formula	symmetry	system	functional	remark	result
C$_4$MoTiZr$_2$	P-1, #2	Si dopant on a C site (SiC) (next to 2 Mo, 1 Ti and 3 Zr), 1/16 substitution	DFT (PBEsol)	-	average DOS within approximately ±0.4 eV of the Fermi level 0.337 states/eV per atom
CoSn$_2$Ta$_6$	P31m, #157	-	TASK	-	average DOS within approximately ±0.4 eV of the Fermi level 0.503 states/eV per atom
inverse trirutile O$_6$V$_2$W	-	Ga dopant on a vanadium site (Ga$_{\mathrm{V}}$), 1/8 substitution	DFT (r2SCAN)	-	average DOS within approximately ±0.4 eV of the Fermi level 0.294 states/eV per atom; spin polarization P close to the Fermi level 98.11 %; total spin magnetic moment of the cell 14 Bohr magnetons; highest spin moment of any atom 1.573 Bohr magnetons
AgCu7	Cmmm	-	TASK	-	average DOS within approximately ±0.4 eV of the Fermi level 0.260 states/eV per atom
TaB	Cmcm	Nb substituting for Ta, 1 in 14	optB88-vdW	-	average DOS within approximately ±0.4 eV of the Fermi level 0.217 states/eV per atom
InSb$_4$Te$_7$	P-3m1, #164	neutral vacant Te site (VTe) (site 4 of 4), 36 atoms/cell	rev-vdW-DF2	-	average DOS within approximately ±0.4 eV of the Fermi level 0.337 states/eV per atom
RhCoZnAl	F-43m	neutral Zn-on-Co antisite, 32-atom cell	DFT (PBEsol)	-	average DOS within approximately ±0.4 eV of the Fermi level 0.428 states/eV per atom
Ba$_2$LaPd$_4$Sn$_3$	C222, #21	Cs dopant on a Ba site (CsBa), 1/6 substitution	optPBE-vdW	-	average DOS within approximately ±0.4 eV of the Fermi level 0.625 states/eV per atom
MoRuV$_6$	P4/mmm, #123	Ti dopant on a vanadium site (Ti$_{\mathrm{V}}$) (site 1 of 3), 1/24 substitution	DFT (r2SCAN)	-	average DOS within approximately ±0.4 eV of the Fermi level 1.076 states/eV per atom
PtTe2	P-3m1	Al substituting for Pt, 1 in 9	hybrid DFT (HSE06)	-	average DOS within approximately ±0.4 eV of the Fermi level 0.201 states/eV per atom
Hf$_3$Ir$_{12}$Sc	P4/mmm, #123	neutral vacant Hf site (VHf) (site 2 of 2), 32 atoms/cell	DFT (r2SCAN)	-	average DOS within approximately ±0.4 eV of the Fermi level 0.795 states/eV per atom
TiWPt2Al4	Pmm2	neutral Pt-on-Al antisite (site 4 of 4), 32-atom cell	DFT-LDA	-	average DOS within approximately ±0.4 eV of the Fermi level 0.650 states/eV per atom
Ti5Ga2Sn	Fmmm	neutral Sn vacancy, 32-atom cell	BEEF-vdW	-	average DOS within approximately ±0.4 eV of the Fermi level 1.120 states/eV per atom
BNi$_4$Y	P6/mmm, #191	-	DFT-LDA	-	average DOS within approximately ±0.4 eV of the Fermi level 0.586 states/eV per atom
In$_4$MnS$_8$Sn	R3m, #160	-	DFT-LDA	not the ground state	average DOS within approximately ±0.4 eV of the Fermi level 0.315 states/eV per atom; spin polarization P close to the Fermi level -55.25 %; highest spin moment of any atom 1.409 Bohr magnetons
Fe5Co2Pd2Ni	P4/mmm	Mn substituting for Fe (next to 4 Co, 4 Fe and 4 Pd), 20% Mn	DFT (PBEsol)	-	average DOS within approximately ±0.4 eV of the Fermi level 0.902 states/eV per atom; spin polarization P close to the Fermi level -35.80 %; total spin magnetic moment of the cell 19.07 Bohr magnetons; highest spin moment of any atom 3.313 Bohr magnetons